YbPb in P4/mmm, (101) surface, 5.5 Å film; DFT-r2SCAN; surface energy per unit area 0.65 J m-2
AgCuO2 in P21/c, (010) surface, 4.9 Å film; DFT-PBEsol; surface energy per unit area 1.01 J m-2
(001)-oriented monoclinic NaRuPb2O6 surface in P21/c, 12.1 Å thick film; SevenNet-l3i5 (machine-learned potential); surface energy per unit area 0.39 J m-2
Hg3STe2 in Imm2, (100) surface, 6.7 Å film; DFT-HSE06 (remark: doubtful: it includes the strain energy of another functional's geometry); surface energy per unit area 0.15 J m-2